Simulation summary

amorphous InGaZnO4, H atom (neighbours In at 1.90 Å (which has 5 O), Zn at 2.12 Å (4 O), Ga at 2.14 Å (4 O); nearest O at 2.50 and 2.52 Å) at interstitial H (charge -1; as H on metal; nearest metals In at 1.9 Å, Zn at 2.1 Å, Ga at 2.1 Å, Zn at 2.3 Å and In at 3.1 Å) by LAK on r2SCAN geometries (remark: such values missed their lab check, which had only other elements; a learned potential made the glass; usually not the lowest form at this charge) → C_Q (e²qQ/h) of ²H 0.036 MHz, quadrupolar asymmetry parameter ηQ 0.33